DFT results

Q: What does DFT-LDA give for a neutral Ca vacancy in PbCa₂I₆ (P3̄1m) (supercell size: 27 atoms) (remark: doubtful)?
A: The net spin magnetisation per cell is 0.139 μ_B and the largest on-site spin moment is 0.015 μ_B.

Q: What does GGA-PBEsol give for HgZn₃Se₂Te₂ (Amm2)?
A: The ΔH_f is -0.41 eV atom⁻¹.